DFT results

[r2SCAN meta-GGA] Ca2Pd9As3 in C2/c, element: H: theoretical Eg (H-filled) = 0.00 eV